Calculated properties

WMo3S4Se2Te2 in P3m1, neutral Se vacancy (site 2 of 2), calculated in a cell of 36 atoms
functional: B1WC
calculated maximum bandgap in the neighbourhood of the Fermi energy: 0.422 eV
calculated E_LUMO − E_HOMO: 0.422 eV

AuSn3Sb in P21/c
functional: DFT-HSE06
near-Fermi-level density of states (DOS, window half-width ≈ 0.4 eV): 0.335 states/eV per atom

EuHfS3 in Pnma
functional: DFT-PBEsol
total magnetic moment per atom: 1.4 μ_B/atom

H8CdCuO4Cl4 in P-1, neutral H vacancy (site 3 of 4), calculated in a cell of 36 atoms
functional: DFT-HSE06
remark: doubtful
calculated maximum bandgap in the neighbourhood of the Fermi energy: 1.789 eV

Sn2Ge3SiN8 in Imm2, neutral Si antisite on the Ge site (4-fold site), calculated in a cell of 28 atoms
functional: B1WC
calculated maximum bandgap in the neighbourhood of the Fermi energy: 2.142 eV
calculated E_LUMO − E_HOMO: 2.142 eV

KGeVCl6 in P312, (11-20)-oriented surface, 9.8-Å-thick slab
functional: DFT-HSE06
calculated bandgap energy: 2.3 eV

Ge3Cl8 in P21/c
functional: rVV10
remark: doubtful
effective mass of electrons: 2.42 mₑ

Rh3Pt in Pm-3m
functional: DFT-r2SCAN
near-Fermi-level density of states (DOS, window half-width ≈ 0.4 eV): 1.457 states/eV per atom